We ran r²SCAN+U on triclinic Mg2FeO3 (space group P-1) and found that its m*_DOS (electrons) is 1.3 mₑ, its effective DOS Nc (T = 300 K) is 3.6e+19 cm^-3, its E(next same-spin CB) − E(lowest CB) is 0.16 eV, its hole effective mass is 9.0 mₑ, its valence-band density-of-states effective mass is 10 mₑ and its VB effective density of states at 300 K is 8.1e+20 cm^-3.

We ran r²SCAN+rVV10 on monoclinic LiPuI4 (space group P2/m) and found that its m*_DOS (electrons) is 21 mₑ, its effective DOS Nc (T = 300 K) is 2.4e+21 cm^-3, its E(next same-spin CB) − E(lowest CB) is 0.16 eV, its valence-band density-of-states effective mass is 26 mₑ, its VB effective density of states at 300 K is 3.3e+21 cm^-3 and its energy separation to the next valence band of the same spin is 0.04 eV.

We ran r2SCAN on triclinic Ba3(PSe4)(PO4) (space group P-1) and found that its m*_DOS (electrons) is 0.93 mₑ, its effective DOS Nc (T = 300 K) is 2.2e+19 cm^-3, its energy separation between the two lowest conduction bands is 0.45 eV, its hole effective mass is 0.98 mₑ, its valence-band density-of-states effective mass is 1.6 mₑ and its VB effective density of states at 300 K is 5.3e+19 cm^-3.

When orthorhombic Sr2VO4Cl (space group Pbcm) is calculated with r2SCAN, the m*_DOS (electrons) is 5.9 mₑ, the effective DOS Nc (T = 300 K) is 3.6e+20 cm^-3, the energy separation between the two lowest conduction bands is 0.00 eV, the hole effective mass is 3.4 mₑ, the valence-band density-of-states effective mass is 4.4 mₑ and the VB effective density of states at 300 K is 2.3e+20 cm^-3.

When tetragonal CaMgHgF6 (space group P42nm) is calculated with r2SCAN, the m*_DOS (electrons) is 0.70 mₑ, the effective DOS Nc (T = 300 K) is 1.5e+19 cm^-3, the energy separation between the two lowest conduction bands is 0.72 eV, the hole effective mass is 2.6 mₑ, the valence-band density-of-states effective mass is 14 mₑ and the VB effective density of states at 300 K is 1.3e+21 cm^-3.

When Y3Si6N11 (space group P4bm) is calculated with r2SCAN, the m*_DOS (electrons) is 2.9 mₑ, the effective DOS Nc (T = 300 K) is 1.2e+20 cm^-3, the energy separation between the two lowest conduction bands is 0.00 eV, the hole effective mass is 1.7 mₑ, the valence-band density-of-states effective mass is 1.9 mₑ and the VB effective density of states at 300 K is 6.4e+19 cm^-3.

We ran r²SCAN+rVV10 on monoclinic CsLiZn2Cl6 (space group C2/c) and found that its m*_DOS (electrons) is 0.52 mₑ, its effective DOS Nc (T = 300 K) is 9.3e+18 cm^-3, its energy separation between the two lowest conduction bands is 0.97 eV, its hole effective mass is 3.2 mₑ, its valence-band density-of-states effective mass is 3.5 mₑ and its VB effective density of states at 300 K is 1.7e+20 cm^-3.

When hexagonal Ca3(BO3)As (space group P63/mmc) is calculated with r2SCAN, the m*_DOS (electrons) is 0.54 mₑ, the effective DOS Nc (T = 300 K) is 1e+19 cm^-3, the energy separation between the two lowest conduction bands is 0.14 eV, the hole effective mass is 2.2 mₑ, the valence-band density-of-states effective mass is 4.3 mₑ and the VB effective density of states at 300 K is 2.3e+20 cm^-3.

When triclinic Bi2B8O15 (space group P-1) is calculated with r2SCAN, the m*_DOS (electrons) is 3.0 mₑ, the effective DOS Nc (T = 300 K) is 1.3e+20 cm^-3, the energy separation between the two lowest conduction bands is 0.03 eV, the hole effective mass is 2.2 mₑ, the valence-band density-of-states effective mass is 2.3 mₑ and the VB effective density of states at 300 K is 9e+19 cm^-3.

When monoclinic C12H9ClN4O3 (space group Cc) is calculated with r²SCAN+rVV10, the m*_DOS (electrons) is 8.0 mₑ, the effective DOS Nc (T = 300 K) is 5.7e+20 cm^-3, the energy separation between the two lowest conduction bands is 0.01 eV, the hole effective mass is 4.6 mₑ, the valence-band density-of-states effective mass is 7.6 mₑ and the VB effective density of states at 300 K is 5.3e+20 cm^-3.

When NaLi2TlF6 (space group R3) is calculated with r2SCAN, the m*_DOS (electrons) is 0.76 mₑ, the effective DOS Nc (T = 300 K) is 1.7e+19 cm^-3, the hole effective mass is 9.8 mₑ, the valence-band density-of-states effective mass is 13 mₑ, the VB effective density of states at 300 K is 1.2e+21 cm^-3 and the energy spacing of the two uppermost valence bands is 0.00 eV.

When Cs2KNpO4 (space group P2/m) is calculated with r2SCAN, the m*_DOS (electrons) is 2.0 mₑ, the effective DOS Nc (T = 300 K) is 6.9e+19 cm^-3, the E(next same-spin CB) − E(lowest CB) is 0.12 eV, the ΔE from CBM to opposite-spin CBM is 0.01 eV, the hole effective mass is 12 mₑ and the valence-band density-of-states effective mass is 8.4 mₑ.

We ran r²SCAN+rVV10 on cubic Fr2KLuCl6 (space group Fm-3m) and found that its m*_DOS (electrons) is 0.38 mₑ, its effective DOS Nc (T = 300 K) is 5.8e+18 cm^-3, its energy separation between the two lowest conduction bands is 0.24 eV, its hole effective mass is 3.3 mₑ, its valence-band density-of-states effective mass is 11 mₑ and its VB effective density of states at 300 K is 9.6e+20 cm^-3.

We ran r2SCAN on Ba2PdIrO6 (space group C2/m) and found that its m*_DOS (electrons) is 13 mₑ, its effective DOS Nc (T = 300 K) is 1.2e+21 cm^-3, its E(next same-spin CB) − E(lowest CB) is 0.43 eV, its hole effective mass is 7.0 mₑ, its valence-band density-of-states effective mass is 11 mₑ and its VB effective density of states at 300 K is 9.4e+20 cm^-3.

We ran r²SCAN+U on monoclinic MnSeO3 (space group P21/c) and found that its m*_DOS (electrons) is 5.4 mₑ, its effective DOS Nc (T = 300 K) is 3.1e+20 cm^-3, its E(next same-spin CB) − E(lowest CB) is 0.00 eV, its hole effective mass is 6.9 mₑ, its valence-band density-of-states effective mass is 8.2 mₑ and its VB effective density of states at 300 K is 5.9e+20 cm^-3.

We ran r2SCAN on cubic BaSi2 and found that its m*_DOS (electrons) is 2.5 mₑ, its effective DOS Nc (T = 300 K) is 1e+20 cm^-3, its energy separation between the two lowest conduction bands is 0.52 eV, its hole effective mass is 0.24 mₑ, its valence-band density-of-states effective mass is 0.75 mₑ and its VB effective density of states at 300 K is 1.6e+19 cm^-3.

When orthorhombic EuLu2Se4 (space group Pnma) is calculated with r²SCAN+rVV10, the m*_DOS (electrons) is 0.62 mₑ, the effective DOS Nc (T = 300 K) is 1.2e+19 cm^-3, the E(next same-spin CB) − E(lowest CB) is 0.28 eV, the valence-band density-of-states effective mass is 38 mₑ, the VB effective density of states at 300 K is 5.9e+21 cm^-3 and the energy separation to the next valence band of the same spin is 0.00 eV.

When monoclinic RbLiMoO4 (space group Cc) is calculated with r2SCAN, the m*_DOS (electrons) is 18 mₑ, the effective DOS Nc (T = 300 K) is 2e+21 cm^-3, the energy separation between the two lowest conduction bands is 0.00 eV, the hole effective mass is 9.3 mₑ, the valence-band density-of-states effective mass is 11 mₑ and the VB effective density of states at 300 K is 9.4e+20 cm^-3.

When monoclinic K2Cr2PuS6 (space group C2/m) is calculated with r2SCAN, the m*_DOS (electrons) is 4.6 mₑ, the effective DOS Nc (T = 300 K) is 2.5e+20 cm^-3, the E(next same-spin CB) − E(lowest CB) is 0.10 eV, the ΔE from CBM to opposite-spin CBM is 1.23 eV, the hole effective mass is 6.5 mₑ and the valence-band density-of-states effective mass is 5.0 mₑ.

We ran r²SCAN+U on CeVF6 (space group C2/m) and found that its m*_DOS (electrons) is 5.4 mₑ, its effective DOS Nc (T = 300 K) is 3.2e+20 cm^-3, its E(next same-spin CB) − E(lowest CB) is 1.26 eV, its ΔE from CBM to opposite-spin CBM is 1.23 eV, its valence-band density-of-states effective mass is 39 mₑ and its VB effective density of states at 300 K is 6.2e+21 cm^-3.

We ran r²SCAN+rVV10 on rhombohedral KLi2SbI6 (space group R-3) and found that its m*_DOS (electrons) is 10 mₑ, its effective DOS Nc (T = 300 K) is 8.5e+20 cm^-3, its energy separation between the two lowest conduction bands is 0.01 eV, its hole effective mass is 2.3 mₑ, its valence-band density-of-states effective mass is 9.5 mₑ and its VB effective density of states at 300 K is 7.3e+20 cm^-3.

When orthorhombic BaCdGeS4 (space group Fdd2) is calculated with r²SCAN+rVV10, the m*_DOS (electrons) is 1.5 mₑ, the effective DOS Nc (T = 300 K) is 4.4e+19 cm^-3, the energy separation between the two lowest conduction bands is 0.18 eV, the hole effective mass is 3.6 mₑ, the valence-band density-of-states effective mass is 6.9 mₑ and the VB effective density of states at 300 K is 4.5e+20 cm^-3.

We ran r2SCAN on Ca2HgAsP (space group Cmc21) and found that its m*_DOS (electrons) is 0.18 mₑ, its effective DOS Nc (T = 300 K) is 1.9e+18 cm^-3, its energy separation between the two lowest conduction bands is 0.38 eV, its hole effective mass is 0.41 mₑ, its valence-band density-of-states effective mass is 0.57 mₑ and its VB effective density of states at 300 K is 1.1e+19 cm^-3.

When orthorhombic BaSrZnS3 (space group Pnma) is calculated with r²SCAN+rVV10, the m*_DOS (electrons) is 0.55 mₑ, the effective DOS Nc (T = 300 K) is 1e+19 cm^-3, the energy separation between the two lowest conduction bands is 0.13 eV, the hole effective mass is 1.3 mₑ, the valence-band density-of-states effective mass is 1.9 mₑ and the VB effective density of states at 300 K is 6.5e+19 cm^-3.

We ran r²SCAN+rVV10 on monoclinic C10H10N2S6Zn (space group C2/c) and found that its m*_DOS (electrons) is 3.6 mₑ, its effective DOS Nc (T = 300 K) is 1.7e+20 cm^-3, its energy separation between the two lowest conduction bands is 0.00 eV, its hole effective mass is 9.9 mₑ, its valence-band density-of-states effective mass is 8.7 mₑ and its VB effective density of states at 300 K is 6.4e+20 cm^-3.

When monoclinic Pb2O(OH)I (space group C2/m) is calculated with r²SCAN+rVV10, the m*_DOS (electrons) is 0.72 mₑ, the effective DOS Nc (T = 300 K) is 1.5e+19 cm^-3, the energy separation between the two lowest conduction bands is 0.43 eV, the hole effective mass is 1.0 mₑ, the valence-band density-of-states effective mass is 4.4 mₑ and the VB effective density of states at 300 K is 2.3e+20 cm^-3.

When tetragonal RbTlGa2F8 (space group I-4) is calculated with r2SCAN, the m*_DOS (electrons) is 1.2 mₑ, the effective DOS Nc (T = 300 K) is 3.4e+19 cm^-3, the energy separation between the two lowest conduction bands is 1.03 eV, the hole effective mass is 5.0 mₑ, the valence-band density-of-states effective mass is 11 mₑ and the VB effective density of states at 300 K is 9.1e+20 cm^-3.

We ran r2SCAN on monoclinic RbTl2PuF6 (space group P21/c) and found that its m*_DOS (electrons) is 0.66 mₑ, its effective DOS Nc (T = 300 K) is 1.3e+19 cm^-3, its E(next same-spin CB) − E(lowest CB) is 0.08 eV, its ΔE from CBM to opposite-spin CBM is 0.08 eV, its valence-band density-of-states effective mass is 21 mₑ and its VB effective density of states at 300 K is 2.3e+21 cm^-3.

When tetragonal CsInSnI4 (space group I4mm) is calculated with r²SCAN+rVV10, the m*_DOS (electrons) is 0.74 mₑ, the effective DOS Nc (T = 300 K) is 1.6e+19 cm^-3, the energy separation between the two lowest conduction bands is 0.00 eV, the hole effective mass is 0.13 mₑ, the valence-band density-of-states effective mass is 0.46 mₑ and the VB effective density of states at 300 K is 7.8e+18 cm^-3.

We ran r²SCAN+U on DyCoO3 (space group Pnma) and found that its m*_DOS (electrons) is 3.0 mₑ, its effective DOS Nc (T = 300 K) is 1.3e+20 cm^-3, its energy separation between the two lowest conduction bands is 0.00 eV, its hole effective mass is 6.2 mₑ, its valence-band density-of-states effective mass is 21 mₑ and its VB effective density of states at 300 K is 2.3e+21 cm^-3.

We ran r2SCAN on monoclinic Rb2Pb3O6 (space group C2/m) and found that its m*_DOS (electrons) is 4.6 mₑ, its effective DOS Nc (T = 300 K) is 2.5e+20 cm^-3, its energy separation between the two lowest conduction bands is 1.30 eV, its hole effective mass is 8.8 mₑ, its valence-band density-of-states effective mass is 17 mₑ and its VB effective density of states at 300 K is 1.8e+21 cm^-3.

We ran r2SCAN on monoclinic CsKRuO4 (space group P21/m) and found that its m*_DOS (electrons) is 19 mₑ, its effective DOS Nc (T = 300 K) is 2e+21 cm^-3, its E(next same-spin CB) − E(lowest CB) is 0.01 eV, its valence-band density-of-states effective mass is 19 mₑ, its VB effective density of states at 300 K is 2e+21 cm^-3 and its energy separation to the next valence band of the same spin is 0.00 eV.